Relaxed structures from a DFT study of Cd on Zn's site at the Zn core of the 30° Shockley partial in ZnTe (F-43m)

They can include metastable forms and reference structures, such as a clean host or a free molecule. Learned potentials proposed many of the starting structures, and made any amorphous part.

The defect in the dipole's cell (CdTe288Zn287, charge +2), relaxed in r2SCAN:
576
Lattice="23.1802 -21.2111 1.0321 21.8721 21.2111 -1.1864 0 0 17.2967" pbc="T T T"
Te 11.882 10.118 -0.566
Zn 14.39 10.995 -0.451
Zn 29.384 11.047 -0.523
Te 29.38 13.673 -0.48
Te 16.925 6.588 -0.393
Zn 19.424 7.474 -0.353
Zn 26.921 7.52 -0.409
Te 19.412 10.125 -0.38
Te 26.901 10.154 -0.427
Zn 21.909 11.015 -0.374
Te 14.423 13.662 -0.44
Zn 16.937 14.536 -0.36
Zn 24.421 14.558 -0.375
Zn 24.512 3.975 -0.269
Te 24.447 6.615 -0.349
Te 21.926 13.664 -0.346
Te 24.47 17.206 -0.295
Zn 19.52 18.094 -0.252
Te 27.223 -0.453 -0.067
Zn 22.218 0.438 -0.087
Zn 29.646 0.534 -0.071
Zn 27.385 -3.106 0.159
Te 15.002 -7.52 0.349
Zn 12.438 -3.146 0.34
Zn 32.584 -6.653 0.403
Te 32.671 -3.973 0.414
Zn 10.002 -6.683 0.585
Te 9.981 -4.065 0.658
Zn 35.187 -3.142 0.688
Te 40.183 -4.016 0.752
Zn 5.092 -3.106 0.837
Te 42.85 -0.459 0.925
Te 5.208 -0.451 1.001
Te 35.379 -0.452 0.96
Zn 40.382 0.452 0.971
Zn 2.747 0.471 1.054
Te 40.563 3.096 1.182
Zn 5.513 3.988 1.3
Zn 35.692 4.091 1.333
Te 35.676 6.701 1.405
Zn 33.172 0.718 1.541
Zn 8.103 7.481 1.483
Te 10.691 3.001 1.578
Te 33.182 3.278 1.594
Zn 30.65 7.575 1.613
Te 30.647 10.194 1.624
Zn 13.177 3.93 1.718
Te 13.156 6.588 1.669
Te 15.655 10.126 1.721
Zn 25.65 11.032 1.744
Zn 28.148 14.561 1.699
Zn 28.213 4.027 1.83
Te 20.694 6.604 1.818
Te 28.184 6.654 1.751
Zn 15.661 7.467 1.756
Zn 23.183 7.493 1.81
Te 23.162 10.138 1.786
Zn 18.159 11.006 1.778
Te 18.185 13.661 1.801
Te 25.657 13.674 1.776
Zn 20.688 14.55 1.822
Te 18.271 3.072 1.867
Te 25.772 3.085 1.904
Zn 20.76 3.958 1.896
Te 20.751 17.202 1.901
Zn 23.253 18.11 1.883
Zn 18.457 0.432 2.05
Te 15.98 -0.471 2.074
Te 23.482 -0.453 2.093
Te 30.961 -0.448 2.1
Zn 11.151 0.376 2.059
Zn 25.95 0.447 2.076
Te 26.164 -18.098 2.292
Zn 21.195 -17.208 2.317
Te 21.148 -3.978 2.265
Te 28.728 -3.969 2.33
Zn 16.154 -3.107 2.302
Zn 23.63 -3.098 2.263
Te 21.255 -14.564 2.392
Te 28.757 -14.572 2.41
Zn 23.759 -13.678 2.378
Te 23.775 -11.028 2.395
Zn 26.28 -10.154 2.417
Zn 18.779 -10.143 2.429
Te 18.742 -7.503 2.402
Te 26.267 -7.497 2.375
Zn 21.232 -6.624 2.355
Zn 28.773 -6.637 2.431
Zn 31.24 -3.124 2.431
Zn 16.307 -13.652 2.478
Te 31.303 -11.063 2.505
Te 16.285 -11.023 2.512
Zn 13.749 -6.666 2.524
Te 13.701 -4.038 2.471
Zn 33.817 -10.207 2.62
Te 33.842 -7.533 2.584
Zn 11.277 -10.171 2.676
Te 11.265 -7.549 2.718
Zn 36.358 -6.679 2.754
Te 36.435 -4.006 2.848
Zn 8.789 -3.12 2.858
Zn 38.963 -3.13 2.928
Te 6.303 -4.012 2.972
Te 8.848 -0.485 3.05
Te 39.112 -0.466 3.116
Zn 36.679 0.502 3.144
Zn 44.107 0.456 3.103
Te 1.531 -0.446 3.218
Zn 6.433 0.507 3.163
Zn 39.361 4.014 3.359
Te 6.779 3.122 3.463
Te 36.856 3.124 3.468
Zn 9.353 3.961 3.639
Zn 34.426 7.566 3.589
Te 9.353 6.612 3.67
Zn 31.886 4.118 3.776
Te 31.922 6.722 3.756
Zn 11.878 7.451 3.814
Te 11.891 10.121 3.769
Zn 29.385 11.053 3.801
Te 29.386 13.681 3.844
Te 14.508 3.065 3.92
Te 16.935 6.603 3.934
Zn 26.919 7.523 3.917
Te 19.416 10.132 3.944
Te 26.902 10.157 3.898
Zn 14.399 10.995 3.878
Te 14.43 13.659 3.891
Zn 24.424 14.565 3.949
Te 29.485 3.119 3.986
Zn 17.001 3.957 4.012
Te 24.445 6.615 3.975
Zn 19.432 7.483 3.974
Zn 21.912 11.02 3.951
Te 21.929 13.669 3.978
Zn 16.942 14.534 3.967
Te 24.477 17.213 4.029
Te 22.033 3.078 4.074
Zn 24.506 3.975 4.054
Zn 19.526 18.094 4.076
Te 19.727 -0.453 4.234
Zn 22.204 0.438 4.231
Zn 14.801 0.45 4.249
Zn 29.663 0.499 4.237
Te 12.369 -0.506 4.334
Te 27.228 -0.455 4.257
Te 24.927 -3.975 4.432
Zn 19.885 -3.095 4.414
Te 22.419 -18.107 4.47
Zn 24.931 -17.208 4.464
Te 25.003 -14.561 4.537
Te 22.496 -7.5 4.521
Zn 24.994 -6.627 4.526
Te 17.409 -3.987 4.471
Zn 27.423 -3.106 4.464
Te 17.523 -14.561 4.625
Zn 20.022 -13.672 4.562
Zn 27.518 -13.689 4.576
Te 20.024 -11.029 4.586
Te 27.54 -11.031 4.585
Zn 22.522 -10.148 4.555
Te 30.06 -7.499 4.61
Zn 17.484 -6.629 4.564
Te 32.592 -3.921 4.627
Zn 12.449 -3.129 4.624
Zn 15.033 -10.156 4.687
Zn 30.057 -10.175 4.662
Te 15.003 -7.525 4.679
Zn 32.569 -6.616 4.706
Te 12.536 -11.024 4.822
Zn 10.016 -6.688 4.899
Te 10.008 -4.066 4.966
Zn 35.134 -3.14 4.988
Te 40.193 -4.019 5.084
Zn 5.101 -3.096 5.155
Te 42.843 -0.459 5.247
Te 35.372 -0.452 5.282
Te 5.263 -0.445 5.338
Zn 10.086 0.387 5.324
Zn 40.377 0.454 5.294
Zn 2.786 0.465 5.398
Te 40.561 3.097 5.506
Zn 5.53 3.984 5.634
Zn 35.694 4.091 5.658
Te 35.678 6.701 5.729
Te 10.583 2.998 5.799
Zn 8.115 7.464 5.845
Zn 33.171 0.724 5.868
Te 33.183 3.283 5.921
Zn 30.65 7.572 5.933
Te 30.647 10.192 5.946
Zn 13.141 3.848 6.028
Te 13.131 6.531 5.993
Te 15.649 10.104 6.048
Zn 28.145 14.559 6.024
Zn 28.219 4.012 6.142
Te 20.697 6.607 6.144
Te 28.186 6.643 6.07
Zn 15.636 7.439 6.082
Zn 23.185 7.496 6.135
Te 23.162 10.139 6.111
Zn 18.153 10.993 6.104
Zn 25.649 11.033 6.068
Te 18.185 13.651 6.127
Te 25.655 13.673 6.1
Zn 20.687 14.544 6.147
Te 18.281 3.075 6.197
Te 25.772 3.083 6.224
Zn 20.766 3.963 6.224
Te 20.753 17.197 6.225
Zn 23.254 18.106 6.207
Te 16.023 -0.47 6.425
Te 23.477 -0.453 6.41
Te 30.962 -0.443 6.428
Zn 18.488 0.438 6.391
Zn 25.947 0.445 6.396
Te 26.177 -18.101 6.62
Zn 21.192 -17.207 6.64
Te 21.158 -3.976 6.582
Zn 16.146 -3.114 6.627
Zn 23.645 -3.098 6.576
Te 21.253 -14.563 6.715
Te 28.764 -14.575 6.746
Zn 23.757 -13.675 6.699
Te 23.775 -11.026 6.718
Zn 26.279 -10.152 6.738
Te 18.744 -7.501 6.725
Te 26.267 -7.496 6.698
Zn 21.235 -6.622 6.677
Te 28.728 -3.967 6.654
Zn 31.238 -3.12 6.717
Zn 16.309 -13.653 6.803
Te 31.307 -11.071 6.844
Te 16.288 -11.024 6.836
Zn 18.782 -10.142 6.753
Zn 13.744 -6.647 6.844
Zn 28.773 -6.634 6.751
Te 13.685 -4.018 6.793
Zn 33.811 -10.188 6.94
Te 33.832 -7.509 6.889
Zn 11.275 -10.163 7.001
Te 11.261 -7.539 7.048
Zn 36.352 -6.671 7.075
Te 36.411 -3.998 7.149
Zn 8.79 -3.155 7.144
Zn 38.948 -3.128 7.244
Te 6.297 -4.017 7.296
Te 8.954 -0.566 7.431
Te 39.11 -0.465 7.441
Zn 44.096 0.459 7.419
Te 1.513 -0.449 7.53
Zn 6.514 0.441 7.543
Zn 36.676 0.501 7.469
Zn 39.361 4.014 7.684
Te 6.782 3.074 7.803
Te 36.856 3.123 7.794
Zn 34.426 7.567 7.911
Zn 9.361 3.823 7.989
Te 9.368 6.523 8.014
Zn 31.883 4.121 8.101
Te 31.921 6.725 8.079
Zn 11.87 7.438 8.131
Te 11.887 10.111 8.08
Zn 29.383 11.047 8.123
Te 14.47 3.036 8.245
Zn 26.92 7.52 8.234
Te 26.9 10.154 8.22
Zn 14.394 10.992 8.197
Te 14.428 13.659 8.207
Te 29.379 13.673 8.168
Te 29.482 3.121 8.309
Zn 16.971 3.934 8.329
Te 16.925 6.587 8.257
Te 24.446 6.615 8.298
Zn 19.424 7.473 8.297
Te 19.413 10.125 8.27
Zn 21.909 11.014 8.276
Te 21.927 13.664 8.304
Zn 16.94 14.534 8.287
Zn 24.422 14.559 8.274
Te 22.038 3.078 8.399
Zn 24.509 3.976 8.376
Te 24.472 17.207 8.355
Zn 19.527 18.095 8.395
Zn 14.689 0.4 8.53
Te 12.24 -0.578 8.58
Te 19.743 -0.455 8.568
Te 27.223 -0.455 8.579
Zn 22.216 0.439 8.558
Zn 29.657 0.502 8.56
Zn 19.888 -3.098 8.731
Te 22.417 -18.106 8.791
Zn 24.928 -17.206 8.781
Te 22.496 -7.5 8.844
Te 17.412 -3.987 8.793
Te 24.925 -3.975 8.754
Zn 27.421 -3.107 8.789
Te 24.998 -14.558 8.858
Zn 20.024 -13.672 8.887
Zn 27.509 -13.68 8.896
Te 20.025 -11.029 8.91
Te 27.538 -11.024 8.908
Zn 22.523 -10.148 8.88
Te 30.058 -7.488 8.933
Zn 17.485 -6.628 8.888
Zn 24.994 -6.628 8.85
Te 32.591 -3.915 8.913
Te 17.524 -14.561 8.951
Zn 15.033 -10.152 9.007
Zn 30.051 -10.158 8.981
Te 15.001 -7.521 8.996
Zn 32.569 -6.61 9.023
Zn 12.437 -3.146 8.989
Te 12.537 -11.024 9.142
Zn 10.001 -6.684 9.233
Te 9.981 -4.066 9.306
Zn 35.133 -3.139 9.304
Te 40.193 -4.018 9.395
Zn 5.093 -3.105 9.486
Te 5.209 -0.451 9.65
Te 35.367 -0.451 9.607
Te 42.85 -0.458 9.573
Zn 40.382 0.453 9.619
Zn 2.748 0.472 9.702
Te 40.564 3.097 9.83
Zn 5.513 3.989 9.948
Zn 35.693 4.093 9.981
Te 35.676 6.703 10.053
Zn 8.103 7.482 10.131
Zn 33.166 0.727 10.188
Te 10.691 3.001 10.226
Te 33.182 3.286 10.244
Te 13.157 6.587 10.319
Zn 30.65 7.576 10.256
Te 30.646 10.195 10.27
Zn 28.148 14.561 10.348
Zn 13.177 3.929 10.368
Te 28.185 6.652 10.391
Zn 15.661 7.467 10.405
Te 15.656 10.126 10.371
Te 23.162 10.137 10.435
Zn 18.159 11.005 10.428
Zn 25.65 11.032 10.391
Te 25.658 13.673 10.425
Te 18.271 3.072 10.516
Te 25.771 3.085 10.547
Zn 20.761 3.958 10.544
Zn 28.214 4.024 10.459
Te 20.695 6.603 10.468
Zn 23.183 7.493 10.458
Te 18.185 13.661 10.451
Zn 20.689 14.55 10.471
Te 20.752 17.202 10.55
Zn 23.254 18.11 10.533
Te 15.98 -0.47 10.723
Te 23.479 -0.453 10.736
Te 30.956 -0.438 10.749
Zn 11.15 0.376 10.704
Zn 18.457 0.432 10.697
Zn 25.946 0.447 10.719
Te 26.164 -18.098 10.94
Te 21.148 -3.979 10.904
Zn 16.154 -3.107 10.95
Zn 23.63 -3.099 10.89
Zn 21.195 -17.208 10.965
Te 21.255 -14.564 11.04
Zn 23.76 -13.677 11.026
Te 23.775 -11.028 11.043
Te 18.741 -7.503 11.048
Te 26.267 -7.497 11.024
Zn 21.232 -6.624 11
Te 28.726 -3.967 10.978
Zn 31.236 -3.116 11.005
Te 28.757 -14.571 11.057
Zn 16.307 -13.65 11.126
Zn 26.28 -10.154 11.066
Zn 18.779 -10.143 11.076
Zn 28.773 -6.636 11.08
Te 13.701 -4.038 11.119
Te 31.303 -11.061 11.153
Te 16.285 -11.022 11.159
Te 33.839 -7.525 11.197
Zn 13.749 -6.666 11.172
Zn 11.277 -10.17 11.323
Zn 33.816 -10.199 11.253
Te 11.265 -7.548 11.365
Zn 36.355 -6.672 11.394
Te 36.432 -3.999 11.455
Zn 8.789 -3.12 11.507
Te 6.303 -4.012 11.622
Zn 38.962 -3.129 11.559
Te 8.848 -0.485 11.698
Te 39.109 -0.465 11.762
Zn 6.433 0.507 11.812
Zn 36.675 0.503 11.792
Zn 44.107 0.455 11.751
Te 1.531 -0.446 11.866
Zn 39.362 4.014 12.005
Te 6.779 3.123 12.111
Te 36.857 3.125 12.116
Zn 34.427 7.572 12.237
Zn 9.353 3.962 12.287
Te 9.353 6.613 12.318
Zn 31.885 4.132 12.422
Te 31.922 6.735 12.402
Te 11.887 10.13 12.411
Zn 29.386 11.053 12.448
Zn 11.876 7.458 12.46
Te 26.904 10.155 12.545
Zn 14.395 11 12.524
Te 14.424 13.666 12.534
Te 29.387 13.681 12.492
Te 14.508 3.066 12.569
Te 29.478 3.147 12.626
Te 16.935 6.604 12.584
Te 24.447 6.614 12.622
Zn 19.433 7.483 12.623
Zn 26.922 7.52 12.56
Te 19.416 10.133 12.594
Zn 21.912 11.02 12.6
Te 21.929 13.669 12.627
Zn 16.938 14.537 12.613
Zn 24.424 14.564 12.598
Te 22.035 3.077 12.722
Zn 17.002 3.957 12.662
Zn 24.508 3.974 12.7
Te 24.476 17.212 12.679
Zn 19.52 18.093 12.721
Te 19.727 -0.454 12.882
Te 27.219 -0.45 12.9
Zn 22.205 0.437 12.878
Zn 14.801 0.451 12.898
Zn 29.642 0.535 12.864
Te 12.37 -0.505 12.981
Te 22.419 -18.108 13.118
Zn 24.931 -17.209 13.112
Te 17.41 -3.986 13.118
Te 24.898 -3.979 13.068
Te 32.654 -3.95 13.145
Zn 19.887 -3.095 13.058
Zn 27.383 -3.103 13.089
Te 25.002 -14.562 13.185
Zn 20.022 -13.673 13.209
Zn 27.518 -13.691 13.224
Te 20.022 -11.03 13.233
Te 27.54 -11.033 13.234
Zn 22.519 -10.151 13.202
Te 22.49 -7.503 13.167
Zn 17.485 -6.628 13.211
Zn 24.987 -6.632 13.172
Te 17.523 -14.561 13.273
Zn 15.035 -10.153 13.334
Zn 30.056 -10.174 13.31
Te 15.003 -7.523 13.327
Te 30.06 -7.498 13.259
Zn 32.577 -6.629 13.33
Zn 12.45 -3.129 13.273
Te 12.537 -11.019 13.469
Zn 10.017 -6.688 13.548
Te 10.009 -4.066 13.614
Zn 35.159 -3.141 13.61
Te 40.185 -4.016 13.724
Zn 5.1 -3.097 13.804
Te 42.842 -0.46 13.894
Te 35.368 -0.448 13.93
Zn 40.376 0.453 13.94
Te 5.263 -0.446 13.987
Zn 10.086 0.388 13.971
Zn 2.785 0.464 14.046
Te 40.559 3.096 14.154
Zn 5.529 3.984 14.282
Zn 35.706 4.107 14.304
Te 10.583 2.999 14.447
Te 35.684 6.714 14.377
Zn 33.187 0.768 14.503
Zn 8.114 7.465 14.493
Te 33.193 3.321 14.566
Te 13.128 6.537 14.64
Zn 30.651 7.576 14.583
Te 30.648 10.196 14.595
Zn 13.141 3.853 14.676
Te 28.186 6.651 14.719
Zn 15.634 7.443 14.729
Te 15.645 10.108 14.695
Zn 25.651 11.031 14.715
Te 25.656 13.671 14.748
Zn 28.146 14.558 14.673
Te 18.283 3.075 14.846
Zn 28.216 4.021 14.792
Te 20.699 6.606 14.792
Zn 23.187 7.495 14.783
Te 23.163 10.138 14.759
Zn 18.15 10.995 14.752
Te 18.18 13.654 14.775
Zn 20.684 14.545 14.795
Te 25.772 3.084 14.873
Zn 20.769 3.962 14.872
Te 20.747 17.198 14.873
Zn 23.249 18.105 14.856
Zn 18.49 0.437 15.04
Zn 25.946 0.446 15.045
Te 16.024 -0.469 15.074
Te 23.477 -0.453 15.059
Te 30.944 -0.32 15.06
Te 21.152 -3.977 15.231
Zn 23.638 -3.098 15.224
Te 26.177 -18.101 15.268
Zn 21.19 -17.21 15.288
Zn 23.753 -13.683 15.347
Te 26.245 -7.519 15.347
Zn 21.233 -6.623 15.326
Te 28.592 -4.011 15.296
Zn 16.149 -3.114 15.276
Te 21.25 -14.567 15.363
Te 28.764 -14.576 15.395
Te 23.765 -11.036 15.366
Zn 26.268 -10.17 15.387
Zn 18.783 -10.14 15.401
Te 18.743 -7.5 15.373
Zn 28.747 -6.664 15.397
Te 13.688 -4.017 15.441
Cd 31.251 -3.139 15.408
Zn 16.315 -13.646 15.451
Te 31.306 -11.07 15.491
Te 16.29 -11.019 15.484
Te 33.828 -7.504 15.534
Zn 13.745 -6.646 15.493
Zn 11.277 -10.161 15.65
Zn 33.81 -10.183 15.585
Te 11.262 -7.537 15.696
Zn 36.35 -6.667 15.721
Te 36.41 -3.993 15.793
Zn 8.79 -3.155 15.792
Te 6.298 -4.018 15.945
Zn 38.947 -3.128 15.889
Te 8.955 -0.565 16.079
Te 39.112 -0.465 16.088
Zn 36.679 0.503 16.114
Zn 44.094 0.457 16.067
Te 1.512 -0.45 16.178
Zn 6.514 0.441 16.19
Zn 39.362 4.013 16.332
Te 36.856 3.125 16.44
Te 6.782 3.074 16.451
Zn 9.361 3.824 16.637
Zn 34.428 7.57 16.561
Te 9.368 6.523 16.662
Te 31.922 6.732 16.731
Zn 31.884 4.129 16.753
Zn 11.869 7.444 16.779
Te 14.47 3.037 16.892
Te 22.04 3.077 17.049
Te 29.476 3.148 16.97
Zn 16.972 3.935 16.976
Te 12.241 -0.578 17.23
Te 19.745 -0.455 17.218
Zn 14.689 0.4 17.178
Te 22.416 -18.107 17.44
Zn 24.928 -17.208 17.43
Te 17.413 -3.986 17.443
Te 24.897 -3.978 17.415
Zn 19.891 -3.098 17.384
Te 24.997 -14.561 17.506
Zn 20.023 -13.674 17.536
Zn 27.508 -13.683 17.545
Zn 22.52 -10.151 17.529
Te 22.49 -7.503 17.494
Zn 17.486 -6.627 17.538
Zn 24.988 -6.632 17.5
Te 17.524 -14.562 17.599
Te 20.022 -11.031 17.559
Te 27.536 -11.027 17.556
Zn 30.049 -10.159 17.629
Te 30.057 -7.489 17.579
Zn 15.035 -10.151 17.657
Te 12.538 -11.021 17.792
